Simulation summary

Q: What does DFT-r2SCAN give for Pt at the Σ5 (310)[001] symmetric tilt grain boundary in bcc Mo (most stable interstitial site that displaces no host atom, one solute atom per 0.78 nm²) (remark: this method missed its lab check)?
A: The E_seg relative to a substitutional site in bulk Mo (negative if bound) is 0.83 eV.